Simulation summary

HSE06 predicts that Ta6Sr3Si4O26 (P-62m, hexagonal) has a calculated Eg of 4.70 eV.
r2SCAN gives KNaGdNbO5 (P4/nmm) a calculated Eg of 3.63 eV.
r2SCAN+rVV10 predicts that Sn2Cu17 (R-3m, rhombohedral) has a calculated Eg of 0.00 eV.
r2SCAN predicts that Ir2La3B2N3 (I4/mmm, tetragonal) has a calculated Eg of 0.00 eV.
HSE06 gives CaGa2O4 (P21/c) a calculated Eg of 4.88 eV.
r2SCAN+rVV10 gives YAlC (Cmcm) a calculated Eg of 0.00 eV.
HSE06 gives ThCu2Rb2Se4 (C2/m, monoclinic) a calculated Eg of 1.66 eV.
r2SCAN+D4 gives Ag2ICl4 (C2/m) a calculated Eg of 0.00 eV.